| Crystal | Space group | Functional | abs. cross section per particle volume (small sphere in water, 400–700 nm) [μm²/μm³] | abs. cross section per particle volume (small sphere in water, 700–1350 nm) [μm²/μm³] |
|---|---|---|---|---|
| YSc₂Zn₂ | P4/mbm | DFT-r2SCAN | 28 | 5.8 |
| Sr₂Ag₂Al₃ | C2/m | DFT-r2SCAN | 19 | 6.2 |
| HfVRh₆ | P4/mmm | DFT-r2SCAN | 9.3 | 2.2 |
| La₆AsP₂Se₃ | C2/m | r2SCAN+rVV10 | 8.4 | 23 |
| Co₂AuZn₃ | Cmmm | DFT-r2SCAN | 15 | 6.9 |
| AuNbS₂ | P6̄m2 | DFT-r2SCAN | 8.8 | 1.7 |
| Cu₂Ag₅Zn₄ | C2/m | DFT-r2SCAN | 21 | 1.7 |
| Mg₄VRh₅ | P4/mmm | DFT-r2SCAN | 17 | 5.1 |
| ScMg₂Ge | P4/mmm | DFT-r2SCAN | 13 | 6.5 |
| BaHfAu₂Ga₂ | P6̄m2 | DFT-r2SCAN | 15 | 4.2 |
| Tb5S7 | C2/m | DFT-r2SCAN | 2.4 | 11 |
| SrNi₄As₂ | R3̄m | DFT-r2SCAN | 26 | 5.8 |
| Ba₃Rh₇Si₂ | R3̄m | DFT-r2SCAN | 18 | 4.8 |
| Mn₃C | Cmcm | DFT-r2SCAN | 11 | 4.2 |
| Zr₃CoAl₃Ge₂ | P6̄2m | DFT-r2SCAN | 11 | 3.7 |
| Zr₅Cd₃ | P4/mmm | DFT-r2SCAN | 16 | 5.3 |
| SrPd₂GaAl | P4/nmm | DFT-r2SCAN | 36 | 3.9 |
| La₂Zn₂Al₃ | C2/m | DFT-r2SCAN | 12 | 4.2 |
| Ba₃Au₂P₄ | C2/m | r2SCAN+rVV10 | 15 | 6.7 |
| La3Pd2Sn7 | Cmmm | DFT-r2SCAN | 15 | 4.5 |
| Ta₂NbC₂ | C2/c | DFT-r2SCAN | 12 | 4.9 |
| IrZnSn₄ | C2/m | DFT-r2SCAN | 8.8 | 3.1 |
| Ta₁₁Nb | Cmmm | DFT-r2SCAN | 19 | 3.5 |
| Co₂Ni₂Ir | C2/m | DFT-r2SCAN | 11 | 3.3 |
| Y₅RuRh₂ | Pbam | DFT-r2SCAN | 13 | 5.2 |
| Rb₂Cu₂AuBr₆ | C2/m | r2SCAN+rVV10 | 8.0 | 6.3 |
| TaCuAu | P6̄m2 | DFT-r2SCAN | 11 | 2.9 |
| W₅N₆ | P6₃/mcm | DFT-r2SCAN | 12 | 3.0 |
| CaNi2Sn | R-3m | DFT-r2SCAN | 26 | 8.3 |
| LiFe₆Ge₅ | R3̄m | DFT-r2SCAN | 14 | 4.8 |
| Sc₄MgRuGa₂ | R3̄m | DFT-r2SCAN | 14 | 5.5 |
| orthorhombic DyPdAl | - | DFT-r2SCAN | 20 | 4.5 |